## LaNdO2Te (#107)
hybrid DFT (HSE06) results
density: 6.76 g/cm3
E_compound − E_competing phases: 1 meV atom⁻¹

## Ti2V4O9 (P-3c1)
Boltzmann equation in r2SCAN+U results
relative coherence contribution to the lattice thermal conductivity at 300 K (r2SCAN+U): 4 %
r2SCAN+U average phonon linewidth-to-frequency ratio at 300 K: 1.0 %

## ordered Ta0.5Nb0.5Si2P4 (#6)
r2SCAN+D4 results
total magnetic moment per atom: 0.0 μB/atom

## Ba3Al2Sb4 (barium aluminum antimonide) (#58), temperature: 900, bands: hse06, carriers: holes, doping: 19
perturbation theory (r2SCAN) results
ion-clamped dielectric constant passed to AMSET: 10.0

## Mg4V2O9 (magnesium vanadium oxide) (#165)
GW (G0W0 from r2SCAN) results
calculated bandgap: 3.9 eV

## CsSrAsO3 (#198), temperature: 300
hybrid DFT (HSE06) results
largest eigenvalue of the κl tensor at 300 K (HSE06 + BTE): 0.63 W m⁻¹ K⁻¹
mean phonon thermal conductivity κph at 300 K for isotopically pure material (Boltzmann transport, HSE06): 0.63 W m⁻¹ K⁻¹
four-phonon scattering fraction for heat-carrying phonons at 300 K (BTE, HSE06): 14.7 %
Λ50 at 300 K (phonon BTE, HSE06): 19.6 nm
lattice contribution to the a-axis thermal conductivity at 300 K (HSE06 + BTE): 0.63 W m⁻¹ K⁻¹
BTE-calculated LTC along the b axis at 300 K using HSE06: 0.63 W m⁻¹ K⁻¹

## Mg2SbN (P63/mmc)
DFT (r2SCAN) results
total magnetic moment per atom: 0.0 μB/atom

## RbTiO(NO3)3 (#14)
r2SCAN+rVV10 results
average volume per atom: 14 A^3/atom